Relaxed structures from a DFT study of P at the Σ9 (111)/(-1-15)[1-10] asymmetric tilt grain boundary in fcc Cu

They can include metastable forms and reference structures, such as a clean host or a free molecule. Learned potentials proposed many of the starting structures, and made any amorphous part.

A periodic cell (215 Cu and 1 P atoms), relaxed in r2SCAN with the first 36 atoms held:
216
Lattice="7.5851 0 0 0 13.1378 0 0 6.1468 25.0538" pbc="T T T"
Cu 1.896 10.55 0.314
Cu 4.425 10.55 0.314
Cu 6.953 10.55 0.314
Cu 0.632 3.901 0.611
Cu 3.16 3.901 0.611
Cu 5.689 3.901 0.611
Cu 0.632 8.397 0.719
Cu 3.16 8.397 0.719
Cu 5.689 8.397 0.719
Cu 0.632 12.744 0.746
Cu 3.16 12.744 0.746
Cu 5.689 12.744 0.746
Cu 1.896 1.789 0.836
Cu 4.425 1.789 0.836
Cu 6.953 1.789 0.836
Cu 1.896 6.117 0.781
Cu 4.425 6.117 0.781
Cu 6.953 6.117 0.781
Cu 0.632 15.671 23.063
Cu 3.16 15.671 23.063
Cu 5.689 15.671 23.063
Cu 1.896 9.427 23.231
Cu 4.425 9.427 23.231
Cu 6.953 9.427 23.231
Cu 0.632 18.055 23.549
Cu 3.16 18.055 23.549
Cu 5.689 18.055 23.549
Cu 0.632 11.553 23.761
Cu 3.16 11.553 23.761
Cu 5.689 11.553 23.761
Cu 0.632 7.413 23.896
Cu 3.16 7.413 23.896
Cu 5.689 7.413 23.896
Cu 1.896 13.727 23.872
Cu 4.425 13.727 23.872
Cu 6.953 13.727 23.872
Cu 0.635 9.906 2.62
Cu 3.163 9.906 2.62
Cu 5.692 9.907 2.619
Cu 1.899 12.038 2.748
Cu 4.427 12.036 2.745
Cu 6.957 12.037 2.745
Cu 0.636 1.088 2.837
Cu 3.163 1.087 2.837
Cu 5.691 1.087 2.836
Cu 1.901 3.298 2.789
Cu 4.428 3.297 2.788
Cu 6.959 3.298 2.788
Cu 0.636 5.448 2.806
Cu 3.164 5.449 2.807
Cu 5.692 5.447 2.808
Cu 1.899 7.671 2.758
Cu 4.43 7.671 2.761
Cu 6.954 7.67 2.76
Cu 1.905 9.161 4.742
Cu 4.436 9.161 4.741
Cu 6.961 9.161 4.742
Cu 0.641 6.948 4.812
Cu 3.169 6.949 4.812
Cu 5.697 6.944 4.822
Cu 0.64 11.326 4.787
Cu 3.168 11.326 4.787
Cu 5.697 11.325 4.785
Cu 4.432 13.513 4.846
Cu 6.962 13.512 4.845
Cu 0.644 2.573 4.871
Cu 3.168 2.572 4.872
Cu 5.698 2.571 4.863
Cu 1.905 4.747 4.882
Cu 4.43 4.747 4.879
Cu 6.964 4.748 4.878
Cu 1.904 13.517 4.852
Cu 0.643 8.434 6.823
Cu 3.175 8.434 6.822
Cu 5.702 8.43 6.828
Cu 4.437 10.602 6.849
Cu 6.964 10.603 6.849
Cu 4.44 1.844 6.923
Cu 6.965 1.843 6.923
Cu 1.91 1.858 6.947
Cu 5.701 4.018 6.945
Cu 1.908 6.237 6.886
Cu 4.429 6.23 6.892
Cu 6.973 6.231 6.892
Cu 1.907 10.603 6.852
Cu 0.645 12.8 6.866
Cu 3.172 12.8 6.865
Cu 5.701 12.796 6.863
Cu 0.646 4.018 6.975
Cu 3.171 4.019 6.975
Cu 5.705 5.508 8.922
Cu 4.44 7.733 8.899
Cu 6.97 7.73 8.9
Cu 1.913 7.757 8.89
Cu 0.643 9.882 8.936
Cu 3.177 9.883 8.934
Cu 5.705 9.875 8.934
Cu 1.913 12.093 8.879
Cu 4.439 12.088 8.875
Cu 6.971 12.089 8.876
Cu 0.66 5.516 8.952
Cu 3.167 5.515 8.95
Cu 0.649 14.274 8.975
Cu 3.179 14.273 8.974
Cu 5.706 14.254 8.97
Cu 4.464 3.248 9.057
Cu 6.948 3.248 9.057
Cu 1.915 3.265 9.143
P 1.91 4.757 10.95
Cu 4.456 4.771 10.943
Cu 6.951 4.774 10.942
Cu 0.649 7.086 10.926
Cu 3.18 7.088 10.924
Cu 5.707 7.055 10.926
Cu 0.652 11.401 10.873
Cu 3.179 11.399 10.872
Cu 5.707 11.397 10.871
Cu 1.915 13.589 10.986
Cu 4.439 13.583 10.981
Cu 6.977 13.584 10.982
Cu 1.917 9.291 11.137
Cu 4.447 9.281 11.132
Cu 6.973 9.284 11.137
Cu 5.704 15.767 11.441
Cu 0.648 15.787 11.468
Cu 3.175 15.787 11.466
Cu 0.665 5.513 12.824
Cu 3.15 5.514 12.823
Cu 5.701 5.537 12.866
Cu 1.913 11.872 12.869
Cu 4.444 11.871 12.871
Cu 6.968 11.872 12.87
Cu 1.909 7.745 13.019
Cu 4.431 7.723 13.003
Cu 6.97 7.721 13.005
Cu 4.439 14.374 13.242
Cu 6.978 14.376 13.243
Cu 1.915 14.374 13.258
Cu 0.646 9.867 13.578
Cu 3.177 9.867 13.576
Cu 5.705 9.85 13.556
Cu 4.437 3.617 13.764
Cu 6.965 3.617 13.766
Cu 1.908 3.611 13.857
Cu 0.648 12.733 14.735
Cu 3.177 12.733 14.735
Cu 5.705 12.744 14.73
Cu 1.906 6.085 14.844
Cu 4.417 6.08 14.829
Cu 6.979 6.079 14.83
Cu 1.911 8.49 15.327
Cu 4.44 8.487 15.314
Cu 6.968 8.486 15.315
Cu 0.639 15.122 15.306
Cu 3.182 15.122 15.306
Cu 5.703 15.132 15.296
Cu 1.908 10.882 15.768
Cu 4.439 10.882 15.762
Cu 6.962 10.881 15.762
Cu 0.636 4.332 15.984
Cu 3.173 4.333 15.984
Cu 5.697 4.336 15.969
Cu 1.909 13.421 16.731
Cu 4.438 13.422 16.73
Cu 6.964 13.422 16.731
Cu 0.642 6.862 16.816
Cu 3.172 6.863 16.816
Cu 5.7 6.855 16.798
Cu 0.639 9.265 17.35
Cu 5.698 9.259 17.349
Cu 3.173 9.265 17.35
Cu 1.905 15.822 17.385
Cu 4.436 15.823 17.383
Cu 6.959 15.823 17.384
Cu 0.637 11.64 17.899
Cu 3.168 11.639 17.899
Cu 5.694 11.636 17.897
Cu 1.903 5.114 18.03
Cu 4.432 5.114 18.03
Cu 6.958 5.114 18.029
Cu 0.64 14.152 18.776
Cu 3.169 14.151 18.776
Cu 5.696 14.151 18.776
Cu 1.905 7.61 18.868
Cu 4.436 7.605 18.863
Cu 6.959 7.606 18.864
Cu 1.898 9.981 19.418
Cu 4.428 9.979 19.418
Cu 6.955 9.98 19.418
Cu 0.637 16.579 19.426
Cu 3.167 16.579 19.426
Cu 5.694 16.579 19.427
Cu 1.899 12.38 19.942
Cu 4.428 12.379 19.943
Cu 6.955 12.379 19.942
Cu 0.636 5.841 20.064
Cu 3.163 5.84 20.064
Cu 5.692 5.84 20.065
Cu 1.903 14.943 20.84
Cu 4.431 14.943 20.84
Cu 6.959 14.942 20.839
Cu 0.635 8.373 21.008
Cu 3.167 8.373 21.007
Cu 5.694 8.373 21.009
Cu 0.626 10.759 21.453
Cu 3.154 10.759 21.453
Cu 5.683 10.759 21.453
Cu 1.897 17.278 21.51
Cu 4.425 17.277 21.511
Cu 6.954 17.277 21.511
Cu 0.637 13.159 21.897
Cu 3.165 13.16 21.897
Cu 5.694 13.159 21.897
Cu 1.897 6.532 22.049
Cu 4.425 6.53 22.05
Cu 6.953 6.53 22.049

A periodic cell (215 Cu and 1 P atoms), relaxed in r2SCAN with the first 36 atoms held:
216
Lattice="7.5851 0 0 0 13.1378 0 0 6.1468 25.0538" pbc="T T T"
Cu 1.896 10.55 0.314
Cu 4.425 10.55 0.314
Cu 6.953 10.55 0.314
Cu 0.632 3.901 0.611
Cu 3.16 3.901 0.611
Cu 5.689 3.901 0.611
Cu 0.632 8.397 0.719
Cu 3.16 8.397 0.719
Cu 5.689 8.397 0.719
Cu 0.632 12.744 0.746
Cu 3.16 12.744 0.746
Cu 5.689 12.744 0.746
Cu 1.896 1.789 0.836
Cu 4.425 1.789 0.836
Cu 6.953 1.789 0.836
Cu 1.896 6.117 0.781
Cu 4.425 6.117 0.781
Cu 6.953 6.117 0.781
Cu 0.632 15.671 23.063
Cu 3.16 15.671 23.063
Cu 5.689 15.671 23.063
Cu 1.896 9.427 23.231
Cu 4.425 9.427 23.231
Cu 6.953 9.427 23.231
Cu 0.632 18.055 23.549
Cu 3.16 18.055 23.549
Cu 5.689 18.055 23.549
Cu 0.632 11.553 23.761
Cu 3.16 11.553 23.761
Cu 5.689 11.553 23.761
Cu 0.632 7.413 23.896
Cu 3.16 7.413 23.896
Cu 5.689 7.413 23.896
Cu 1.896 13.727 23.872
Cu 4.425 13.727 23.872
Cu 6.953 13.727 23.872
Cu 0.636 9.891 2.627
Cu 3.164 9.891 2.626
Cu 5.692 9.891 2.627
Cu 1.9 12.02 2.747
Cu 4.428 12.02 2.747
Cu 6.955 12.02 2.747
Cu 0.635 1.068 2.842
Cu 3.164 1.069 2.841
Cu 5.692 1.068 2.841
Cu 1.901 3.281 2.793
Cu 4.43 3.281 2.792
Cu 6.958 3.281 2.793
Cu 0.636 5.432 2.804
Cu 3.164 5.433 2.804
Cu 5.692 5.433 2.804
Cu 1.9 7.658 2.76
Cu 4.428 7.657 2.761
Cu 6.956 7.657 2.761
Cu 1.905 9.136 4.747
Cu 4.432 9.136 4.748
Cu 6.961 9.136 4.747
Cu 0.641 6.922 4.814
Cu 3.169 6.923 4.816
Cu 5.698 6.923 4.816
Cu 0.639 11.301 4.792
Cu 3.168 11.301 4.793
Cu 5.696 11.301 4.794
Cu 0.642 2.539 4.872
Cu 3.17 2.541 4.872
Cu 5.698 2.54 4.872
Cu 1.905 4.721 4.878
Cu 4.433 4.72 4.876
Cu 6.96 4.721 4.878
Cu 1.905 13.482 4.86
Cu 4.432 13.482 4.861
Cu 6.96 13.482 4.86
Cu 0.641 8.393 6.827
Cu 3.168 8.395 6.829
Cu 5.698 8.395 6.829
Cu 1.907 1.805 6.94
Cu 4.434 1.807 6.937
Cu 6.963 1.805 6.939
Cu 1.904 6.192 6.888
Cu 4.434 6.192 6.886
Cu 6.961 6.193 6.888
Cu 1.904 10.569 6.855
Cu 4.432 10.569 6.859
Cu 6.961 10.569 6.855
Cu 0.642 12.757 6.889
Cu 3.171 12.757 6.893
Cu 5.697 12.757 6.894
Cu 0.64 3.976 6.958
Cu 3.17 3.977 6.959
Cu 5.697 3.976 6.959
Cu 0.645 5.454 8.939
Cu 3.175 5.453 8.94
Cu 5.702 5.453 8.94
Cu 1.91 7.68 8.898
Cu 4.438 7.681 8.895
Cu 6.967 7.68 8.898
Cu 0.644 9.832 8.927
Cu 3.171 9.835 8.933
Cu 5.702 9.835 8.932
Cu 1.911 12.031 8.914
Cu 4.439 12.028 8.924
Cu 6.969 12.031 8.914
Cu 0.647 14.223 8.99
Cu 3.178 14.223 8.989
Cu 5.702 14.223 8.988
Cu 1.91 3.22 9.077
Cu 4.439 3.22 9.082
Cu 6.966 3.22 9.078
Cu 0.65 6.984 10.917
Cu 3.18 6.982 10.915
Cu 5.705 6.982 10.915
Cu 0.653 11.304 10.938
Cu 3.169 11.31 10.948
Cu 5.721 11.31 10.948
Cu 1.911 4.714 10.982
Cu 4.441 4.71 10.986
Cu 6.97 4.714 10.982
Cu 1.916 13.495 10.988
Cu 4.443 13.495 10.993
Cu 6.97 13.495 10.987
Cu 1.917 9.187 11.077
Cu 4.444 9.194 11.076
Cu 6.971 9.187 11.078
Cu 0.65 15.7 11.38
Cu 3.177 15.698 11.386
Cu 5.709 15.698 11.387
Cu 0.645 5.529 12.883
Cu 3.17 5.527 12.883
Cu 5.704 5.528 12.883
Cu 4.444 11.874 12.926
Cu 1.921 7.684 12.985
Cu 4.44 7.692 12.982
Cu 6.961 7.683 12.984
Cu 1.901 11.879 12.961
Cu 6.988 11.877 12.959
Cu 1.93 14.396 13.218
Cu 4.448 14.384 13.225
Cu 6.97 14.393 13.218
Cu 0.647 9.769 13.391
Cu 3.18 9.818 13.452
Cu 5.702 9.816 13.451
Cu 1.907 3.618 13.745
Cu 4.438 3.62 13.725
Cu 6.969 3.616 13.742
P 0.65 12.803 14.75
Cu 3.202 12.809 14.756
Cu 5.688 12.807 14.755
Cu 1.902 6.112 14.861
Cu 4.434 6.113 14.855
Cu 6.966 6.112 14.862
Cu 1.909 8.535 15.275
Cu 4.442 8.519 15.279
Cu 6.972 8.533 15.275
Cu 0.65 15.117 15.277
Cu 3.197 15.188 15.292
Cu 5.689 15.184 15.29
Cu 1.896 10.934 15.696
Cu 4.438 10.905 15.714
Cu 6.979 10.93 15.696
Cu 0.642 4.324 15.945
Cu 3.172 4.362 15.964
Cu 5.698 4.36 15.964
Cu 1.903 13.441 16.734
Cu 6.979 13.44 16.735
Cu 4.442 13.466 16.748
Cu 0.644 6.896 16.808
Cu 3.171 6.904 16.807
Cu 5.703 6.905 16.808
Cu 0.645 9.297 17.316
Cu 3.167 9.305 17.312
Cu 5.707 9.306 17.314
Cu 1.91 15.845 17.373
Cu 6.966 15.843 17.374
Cu 4.438 15.859 17.387
Cu 0.643 11.64 17.924
Cu 3.172 11.662 17.883
Cu 5.702 11.662 17.883
Cu 1.903 5.137 18.011
Cu 4.434 5.145 18.017
Cu 6.964 5.137 18.013
Cu 0.646 14.173 18.783
Cu 3.167 14.173 18.773
Cu 5.709 14.172 18.773
Cu 1.906 7.631 18.854
Cu 4.436 7.64 18.852
Cu 6.965 7.633 18.855
Cu 1.906 9.992 19.412
Cu 4.431 10.003 19.403
Cu 6.956 9.993 19.412
Cu 0.641 16.601 19.42
Cu 3.166 16.604 19.421
Cu 5.699 16.603 19.422
Cu 1.907 12.393 19.939
Cu 4.432 12.395 19.936
Cu 6.957 12.393 19.939
Cu 0.638 5.86 20.056
Cu 3.166 5.863 20.055
Cu 5.694 5.863 20.055
Cu 1.906 14.96 20.841
Cu 4.434 14.956 20.831
Cu 6.962 14.96 20.841
Cu 0.639 8.382 21.005
Cu 3.168 8.382 21.001
Cu 5.693 8.383 21.003
Cu 3.16 10.767 21.45
Cu 5.688 10.768 21.45
Cu 0.632 10.768 21.451
Cu 1.899 17.29 21.507
Cu 4.426 17.288 21.507
Cu 6.955 17.291 21.507
Cu 0.639 13.169 21.893
Cu 3.168 13.169 21.895
Cu 5.695 13.17 21.895
Cu 1.899 6.538 22.047
Cu 4.426 6.537 22.048
Cu 6.955 6.539 22.047

A periodic cell (215 Cu and 1 P atoms), relaxed in r2SCAN with the first 36 atoms held:
216
Lattice="7.5851 0 0 0 13.1378 0 0 6.1468 25.0538" pbc="T T T"
Cu 1.896 10.55 0.314
Cu 4.425 10.55 0.314
Cu 6.953 10.55 0.314
Cu 0.632 3.901 0.611
Cu 3.16 3.901 0.611
Cu 5.689 3.901 0.611
Cu 0.632 8.397 0.719
Cu 3.16 8.397 0.719
Cu 5.689 8.397 0.719
Cu 0.632 12.744 0.746
Cu 3.16 12.744 0.746
Cu 5.689 12.744 0.746
Cu 1.896 1.789 0.836
Cu 4.425 1.789 0.836
Cu 6.953 1.789 0.836
Cu 1.896 6.117 0.781
Cu 4.425 6.117 0.781
Cu 6.953 6.117 0.781
Cu 0.632 15.671 23.063
Cu 3.16 15.671 23.063
Cu 5.689 15.671 23.063
Cu 1.896 9.427 23.231
Cu 4.425 9.427 23.231
Cu 6.953 9.427 23.231
Cu 0.632 18.055 23.549
Cu 3.16 18.055 23.549
Cu 5.689 18.055 23.549
Cu 0.632 11.553 23.761
Cu 3.16 11.553 23.761
Cu 5.689 11.553 23.761
Cu 0.632 7.413 23.896
Cu 3.16 7.413 23.896
Cu 5.689 7.413 23.896
Cu 1.896 13.727 23.872
Cu 4.425 13.727 23.872
Cu 6.953 13.727 23.872
Cu 0.636 9.883 2.627
Cu 3.164 9.885 2.628
Cu 5.693 9.885 2.627
Cu 1.899 12.013 2.739
Cu 4.427 12.015 2.742
Cu 6.956 12.013 2.739
Cu 0.635 1.064 2.832
Cu 3.164 1.065 2.834
Cu 5.692 1.066 2.835
Cu 1.903 3.28 2.787
Cu 4.43 3.28 2.789
Cu 6.959 3.28 2.787
Cu 0.636 5.428 2.8
Cu 3.166 5.429 2.803
Cu 5.692 5.429 2.803
Cu 1.9 7.652 2.762
Cu 4.429 7.653 2.761
Cu 6.956 7.652 2.762
Cu 1.906 9.125 4.75
Cu 6.962 9.125 4.75
Cu 0.641 6.913 4.815
Cu 3.171 6.915 4.816
Cu 5.697 6.915 4.817
Cu 4.435 9.127 4.75
Cu 0.64 11.29 4.782
Cu 3.168 11.292 4.785
Cu 5.698 11.292 4.784
Cu 1.904 13.475 4.844
Cu 4.433 13.479 4.848
Cu 6.962 13.475 4.843
Cu 0.643 2.538 4.856
Cu 3.171 2.539 4.86
Cu 5.699 2.54 4.861
Cu 1.906 4.716 4.872
Cu 4.434 4.715 4.88
Cu 6.961 4.716 4.873
Cu 0.644 8.38 6.831
Cu 3.174 8.383 6.833
Cu 5.701 8.383 6.834
Cu 1.908 10.556 6.847
Cu 4.437 10.559 6.849
Cu 6.966 10.556 6.848
Cu 1.912 1.8 6.911
Cu 4.439 1.807 6.917
Cu 6.966 1.8 6.911
Cu 0.645 3.977 6.944
Cu 1.911 6.186 6.889
Cu 4.437 6.185 6.897
Cu 6.963 6.185 6.89
Cu 0.645 12.746 6.868
Cu 3.173 12.749 6.87
Cu 5.702 12.747 6.869
Cu 3.175 3.974 6.957
Cu 5.701 3.976 6.958
Cu 0.648 5.463 8.94
Cu 1.915 7.672 8.907
Cu 4.442 7.665 8.911
Cu 6.968 7.672 8.907
Cu 0.649 9.817 8.924
Cu 3.179 9.819 8.926
Cu 5.704 9.82 8.926
Cu 1.915 12.019 8.892
Cu 4.443 12.019 8.894
Cu 6.971 12.019 8.893
Cu 0.651 14.202 8.941
Cu 1.925 3.219 9.031
Cu 6.963 3.22 9.034
Cu 3.172 5.443 8.956
Cu 5.709 5.441 8.957
Cu 3.19 14.205 8.952
Cu 5.696 14.203 8.951
Cu 4.444 3.209 9.084
Cu 0.65 6.972 10.932
Cu 3.174 6.968 10.93
Cu 5.711 6.972 10.931
Cu 0.65 11.304 10.907
Cu 3.176 11.307 10.908
Cu 5.71 11.307 10.909
Cu 1.893 4.666 11.007
Cu 4.44 4.698 11
Cu 6.986 4.666 11.009
Cu 1.921 13.489 10.973
Cu 4.442 13.496 10.97
Cu 6.963 13.489 10.975
Cu 1.916 9.189 11.083
Cu 4.444 9.19 11.088
Cu 6.974 9.19 11.085
P 0.649 15.584 11.114
Cu 3.173 15.687 11.387
Cu 5.708 15.691 11.393
Cu 3.163 5.54 12.89
Cu 5.706 5.538 12.891
Cu 0.643 5.568 12.911
Cu 1.913 11.888 12.896
Cu 4.441 11.872 12.896
Cu 6.97 11.888 12.897
Cu 1.91 7.724 13.005
Cu 4.436 7.713 13.002
Cu 6.96 7.724 13.006
Cu 1.914 14.423 13.23
Cu 4.446 14.37 13.214
Cu 6.976 14.426 13.23
Cu 3.177 9.848 13.514
Cu 5.703 9.85 13.515
Cu 0.648 9.852 13.508
Cu 4.436 3.609 13.713
Cu 1.914 3.675 13.86
Cu 6.959 3.675 13.861
Cu 0.649 12.793 14.732
Cu 3.175 12.784 14.732
Cu 5.707 12.784 14.733
Cu 1.91 6.12 14.88
Cu 4.434 6.109 14.866
Cu 6.958 6.12 14.88
Cu 1.911 8.524 15.307
Cu 4.441 8.517 15.304
Cu 6.971 8.523 15.307
Cu 0.647 15.161 15.301
Cu 3.182 15.157 15.287
Cu 5.698 15.157 15.287
Cu 1.908 10.915 15.738
Cu 4.436 10.912 15.735
Cu 6.967 10.914 15.735
Cu 0.641 4.364 16.004
Cu 3.18 4.355 15.991
Cu 5.686 4.355 15.992
Cu 1.91 13.448 16.734
Cu 6.965 13.449 16.734
Cu 4.437 13.45 16.73
Cu 0.643 6.9 16.832
Cu 3.174 6.897 16.828
Cu 5.698 6.896 16.829
Cu 0.643 9.296 17.341
Cu 3.171 9.294 17.34
Cu 5.699 9.294 17.339
Cu 1.909 15.842 17.387
Cu 4.434 15.839 17.384
Cu 6.959 15.842 17.386
Cu 0.639 11.662 17.889
Cu 3.168 11.661 17.89
Cu 5.694 11.661 17.889
Cu 1.905 5.138 18.035
Cu 4.431 5.137 18.038
Cu 6.957 5.138 18.035
Cu 0.641 14.169 18.775
Cu 3.17 14.167 18.779
Cu 5.697 14.167 18.779
Cu 1.906 7.633 18.875
Cu 4.434 7.63 18.874
Cu 6.961 7.633 18.875
Cu 1.9 10.001 19.415
Cu 4.429 9.999 19.415
Cu 6.957 10.002 19.414
Cu 0.639 16.596 19.426
Cu 3.168 16.594 19.428
Cu 5.694 16.595 19.427
Cu 1.9 12.393 19.939
Cu 4.429 12.392 19.94
Cu 6.957 12.394 19.939
Cu 0.635 5.858 20.066
Cu 3.163 5.857 20.068
Cu 5.692 5.857 20.068
Cu 1.903 14.954 20.839
Cu 4.431 14.954 20.842
Cu 6.96 14.954 20.838
Cu 0.637 8.386 21.013
Cu 3.165 8.385 21.012
Cu 5.693 8.385 21.013
Cu 0.629 10.771 21.453
Cu 3.158 10.77 21.453
Cu 5.686 10.77 21.452
Cu 1.898 17.287 21.509
Cu 4.425 17.287 21.512
Cu 6.954 17.287 21.51
Cu 0.638 13.168 21.897
Cu 3.166 13.168 21.896
Cu 5.694 13.168 21.896
Cu 1.897 6.538 22.052
Cu 4.425 6.538 22.051
Cu 6.954 6.538 22.051

A periodic cell (216 Cu and 1 P atoms), relaxed in r2SCAN with the first 36 atoms held:
217
Lattice="7.5851 0 0 0 13.1378 0 0 6.1468 25.0538" pbc="T T T"
Cu 1.896 10.55 0.314
Cu 4.425 10.55 0.314
Cu 6.953 10.55 0.314
Cu 0.632 3.901 0.611
Cu 3.16 3.901 0.611
Cu 5.689 3.901 0.611
Cu 0.632 8.397 0.719
Cu 3.16 8.397 0.719
Cu 5.689 8.397 0.719
Cu 0.632 12.744 0.746
Cu 3.16 12.744 0.746
Cu 5.689 12.744 0.746
Cu 1.896 1.789 0.836
Cu 4.425 1.789 0.836
Cu 6.953 1.789 0.836
Cu 1.896 6.117 0.781
Cu 4.425 6.117 0.781
Cu 6.953 6.117 0.781
Cu 0.632 15.671 23.063
Cu 3.16 15.671 23.063
Cu 5.689 15.671 23.063
Cu 1.896 9.427 23.231
Cu 4.425 9.427 23.231
Cu 6.953 9.427 23.231
Cu 0.632 18.055 23.549
Cu 3.16 18.055 23.549
Cu 5.689 18.055 23.549
Cu 0.632 11.553 23.761
Cu 3.16 11.553 23.761
Cu 5.689 11.553 23.761
Cu 0.632 7.413 23.896
Cu 3.16 7.413 23.896
Cu 5.689 7.413 23.896
Cu 1.896 13.727 23.872
Cu 4.425 13.727 23.872
Cu 6.953 13.727 23.872
Cu 0.637 9.864 2.622
Cu 3.166 9.868 2.632
Cu 5.693 9.868 2.632
Cu 1.902 11.989 2.727
Cu 4.428 11.996 2.739
Cu 6.955 11.99 2.728
Cu 0.636 1.041 2.819
Cu 3.166 1.044 2.828
Cu 5.69 1.045 2.829
Cu 1.904 3.264 2.772
Cu 4.43 3.266 2.773
Cu 6.956 3.263 2.773
Cu 0.637 5.413 2.783
Cu 3.165 5.417 2.78
Cu 5.694 5.417 2.781
Cu 1.901 7.639 2.754
Cu 4.429 7.641 2.754
Cu 6.956 7.639 2.754
Cu 1.907 9.095 4.744
Cu 4.436 9.102 4.749
Cu 6.962 9.095 4.744
Cu 0.643 2.504 4.817
Cu 3.177 2.509 4.833
Cu 5.693 2.511 4.836
Cu 1.91 4.694 4.833
Cu 4.435 4.703 4.831
Cu 6.96 4.694 4.834
Cu 0.641 6.887 4.795
Cu 3.172 6.892 4.799
Cu 5.697 6.892 4.8
Cu 0.641 11.243 4.758
Cu 3.169 11.264 4.787
Cu 5.698 11.264 4.786
Cu 1.908 13.433 4.822
Cu 6.96 13.434 4.823
Cu 4.433 13.446 4.854
Cu 1.92 1.749 6.847
Cu 6.958 1.748 6.849
Cu 0.645 8.336 6.818
Cu 3.175 8.344 6.822
Cu 5.701 8.344 6.823
Cu 1.911 10.503 6.84
Cu 6.963 10.502 6.84
Cu 0.646 12.653 6.815
Cu 4.438 1.764 6.921
Cu 0.646 3.945 6.863
Cu 3.192 3.952 6.88
Cu 5.687 3.954 6.884
Cu 1.911 6.149 6.856
Cu 6.963 6.149 6.857
Cu 4.438 6.154 6.87
Cu 4.437 10.523 6.854
Cu 3.17 12.706 6.886
Cu 5.705 12.706 6.885
Cu 0.653 14.049 8.789
Cu 1.95 3.199 8.875
Cu 6.942 3.197 8.878
Cu 0.65 5.404 8.89
Cu 3.181 5.404 8.914
Cu 5.707 5.404 8.916
Cu 1.916 7.612 8.887
Cu 4.443 7.617 8.892
Cu 6.97 7.612 8.888
Cu 0.65 9.753 8.919
Cu 3.183 9.765 8.921
Cu 5.703 9.765 8.922
Cu 1.921 11.924 8.899
Cu 6.968 11.924 8.898
Cu 4.444 11.973 8.923
Cu 4.445 3.187 9.023
Cu 3.168 14.168 8.972
Cu 5.721 14.165 8.97
Cu 0.66 15.386 10.674
Cu 1.919 4.617 10.922
Cu 6.971 4.618 10.925
Cu 0.651 6.909 10.912
Cu 3.174 6.898 10.914
Cu 5.715 6.899 10.914
Cu 4.444 4.638 10.975
Cu 0.654 11.201 10.953
Cu 3.192 11.202 10.958
Cu 5.7 11.203 10.957
Cu 1.942 13.346 10.962
Cu 6.957 13.346 10.957
Cu 4.45 13.407 10.996
Cu 1.92 9.102 11.055
Cu 4.445 9.088 11.054
Cu 6.971 9.103 11.058
Cu 3.199 15.58 11.212
Cu 5.696 15.581 11.211
P 0.643 3.238 12.526
Cu 0.646 5.519 12.913
Cu 3.176 5.497 12.879
Cu 5.701 5.496 12.879
Cu 1.916 11.89 12.939
Cu 4.444 11.869 12.947
Cu 6.97 11.892 12.937
Cu 1.907 7.669 12.996
Cu 4.439 7.666 12.993
Cu 6.97 7.67 12.999
Cu 4.442 14.414 13.211
Cu 1.939 14.469 13.207
Cu 6.943 14.468 13.205
Cu 0.649 9.822 13.443
Cu 3.175 9.806 13.441
Cu 5.709 9.807 13.446
Cu 4.439 3.627 13.864
Cu 2.014 3.747 14.165
Cu 6.864 3.746 14.166
Cu 0.648 12.833 14.744
Cu 3.173 12.826 14.748
Cu 5.711 12.827 14.748
Cu 1.919 6.14 14.907
Cu 4.436 6.079 14.87
Cu 6.952 6.139 14.907
Cu 1.915 8.541 15.286
Cu 4.444 8.507 15.281
Cu 6.973 8.542 15.289
Cu 3.201 15.15 15.379
Cu 5.678 15.15 15.379
Cu 0.646 15.163 15.386
Cu 1.905 10.929 15.712
Cu 4.437 10.915 15.691
Cu 6.967 10.93 15.714
Cu 3.198 4.4 16.143
Cu 5.672 4.398 16.141
Cu 0.644 4.431 16.158
Cu 3.185 6.914 16.843
Cu 5.692 6.912 16.845
Cu 1.909 13.449 16.765
Cu 4.437 13.438 16.772
Cu 6.966 13.45 16.765
Cu 0.646 6.929 16.852
Cu 0.645 9.312 17.329
Cu 3.175 9.303 17.323
Cu 5.698 9.302 17.323
Cu 1.908 15.853 17.437
Cu 6.96 15.854 17.437
Cu 4.434 15.84 17.464
Cu 0.639 11.66 17.892
Cu 3.164 11.652 17.889
Cu 5.697 11.651 17.889
Cu 1.91 5.185 18.118
Cu 4.434 5.176 18.127
Cu 6.956 5.184 18.118
Cu 0.641 14.174 18.808
Cu 3.165 14.168 18.81
Cu 5.701 14.168 18.809
Cu 4.435 7.649 18.895
Cu 6.96 7.65 18.887
Cu 1.913 7.65 18.887
Cu 1.901 10.004 19.415
Cu 4.428 10.004 19.414
Cu 6.957 10.003 19.415
Cu 0.639 16.611 19.457
Cu 3.163 16.608 19.463
Cu 5.7 16.609 19.464
Cu 1.898 12.388 19.943
Cu 4.428 12.389 19.939
Cu 6.958 12.388 19.943
Cu 0.637 5.885 20.109
Cu 3.164 5.884 20.115
Cu 5.694 5.885 20.116
Cu 1.901 14.96 20.861
Cu 4.431 14.96 20.858
Cu 6.96 14.96 20.861
Cu 0.638 8.391 21.02
Cu 3.166 8.395 21.028
Cu 5.695 8.396 21.028
Cu 0.628 10.77 21.456
Cu 3.157 10.773 21.455
Cu 5.685 10.773 21.454
Cu 1.897 17.295 21.526
Cu 4.426 17.295 21.525
Cu 6.957 17.296 21.527
Cu 0.637 13.166 21.898
Cu 3.166 13.166 21.896
Cu 5.694 13.167 21.896
Cu 1.897 6.549 22.072
Cu 4.426 6.551 22.073
Cu 6.955 6.55 22.072
